Computed values

Hf-Nb-Ru compound Hf₃Nb₅Ru₄ (I4/mmm, tetragonal), uniaxial [001] strain of +2%; DFT-PBEsol; density of states within about 0.4 eV of the Fermi energy 0.814 states/eV per atom; uniaxial normal stress (compression negative) 2.486 GPa
ilmenite-type LiNbO₃ (R3̄, rhombohedral), biaxially strained by -1% in the (112̄0) plane; PBEsol+DMFT; largest long-lived d-shell local moment in the paramagnetic state 0.000 μB; largest unscreened (instantaneous) d-shell local moment 1.366 μB